First-principles data

At the r2SCAN+rVV10//rev-vdW-DF2 level, the reaction 1/2 [RhCl(PF3)2]2(g) + 1/2 H2(g) → Rh(s) + 2 PF3(g) + HCl(g) (remark: this method missed its lab check, putting depositions too far uphill) shows a thermodynamic driving force as ΔG of reaction at 200 °C, each gas at 1 bar of -0.07 eV.